Computed values

Calculations on Zr6MoAg intermetallic (space group I4/mmm, No. 139) with DFT-r2SCAN yield a heat of formation of 0.01 eV atom⁻¹.
Calculations on dilead silicate (space group P-1, No. 2) with DFT-r2SCAN yield a heat of formation of -2.05 eV atom⁻¹. As measured, Pb2SiO4 (phase not stated) has a formation enthalpy of -1363.1 kJ/mol (298 K).
With DFT-r2SCAN, we obtain for MnAu2Zn6 (space group C2/m) a heat of formation of -0.13 eV atom⁻¹.
Calculations on Mn5TiP6O24 (space group P1, No. 1) with r2SCAN+U yield a heat of formation of -2.42 eV atom⁻¹.
Calculations on Na4Ce3SnS8 (sodium cerium tin sulfide) (space group R-3m, No. 166) with DFT-r2SCAN yield a heat of formation of -1.78 eV atom⁻¹.
Calculations on V2MoGe6 (vanadium molybdenum germanide) (space group C222, No. 21) with DFT-r2SCAN yield a heat of formation of -0.11 eV atom⁻¹.
Calculations on Ni8BAs2 (space group C2/m, No. 12) with DFT-r2SCAN yield a heat of formation of -0.15 eV atom⁻¹.
With DFT-r2SCAN, we obtain for KLi3Pa4O12 (potassium lithium protactinium oxide) (space group Im-3, No. 204) a heat of formation of -3.33 eV atom⁻¹.